r2SCAN+rVV10 with HSE06 band edges predicts that TiN(110)/1L-ZrSe2 (remark: this method failed a lab check: a barrier's change between two contacts, against spectra) has an electron barrier height of 0.205 eV and a hole barrier height of 0.837 eV. r2SCAN with HSE06 band edges predicts that 3C-SiC(110) contacted by SrGe (remark: this method failed its lab check) has an electron barrier height of 0.67 eV and a hole barrier height of 1.56 eV. r2SCAN+rVV10 gives Pm-3m MgAg(111) on R-3c Al2O3(0001) a shortest nearest-neighbor distance across the interface of 2.18 Å and an interfacial dipole shift of 0.37 eV. r2SCAN with hybrid band edges gives amorphous Al0.8La0.2O1.29N0.14 on GaN (remark: a learned potential made the glass; this method failed a lab check: barrier for electrons) a conduction-band edge of the insulator above that of the semiconductor of 2.163 eV. r2SCAN+rVV10 gives the Ag(001)/Sn-terminated 211 MAX-structured Zr2SnC(0001) interface an ideal work of separation of 2.15 J/m2, an interfacial work of adhesion (bounded above by 2γ of the metal) of 2.15 J/m2, a wetting angle θ of 49 degrees and an interface distance d_int of 2.32 Å. r2SCAN+rVV10 gives Pb(111) on CeO2(111) (fluorite structure) (remark: this method failed a lab check: a work of adhesion's change between two substrates) an ideal work of separation of 0.61 J/m2, an interfacial work of adhesion (bounded above by 2γ of the metal) of 0.61 J/m2 and a wetting angle θ of 72 degrees. r2SCAN+rVV10 predicts that tetragonal Co2B(101) grown on hexagonal BN(0001) (remark: this method failed a lab check: work of separation) has an ideal work of separation of 0.52 J/m2. r2SCAN+rVV10 gives tetragonal Nb3Si2(110) grown on monoclinic SrBi2O4(100) (remark: this method failed a lab check: work of separation) an ideal work of separation of 1.83 J/m2.